First-principles data

Formula, Case, Functional, Remark, Kinetic energy of the remaining atoms at the end of the simulation (467 fs) [eV], ΔPE at the last time step (467 fs) [eV], Cumulative energy removed by heat-bath damping at the end of the run (t = 467 fs) [eV]
bare (111) face of Pt, "one impact of a neutral 4 eV Xe atom, polar angle of incidence 45°, impact parameters of 1.31 Å and 1.61 Å with respect to two first-layer Pt atoms, surface temperature 0 K", r²SCAN molecular dynamics, "one trajectory, not a mean", 0.40, 0.65, 0.33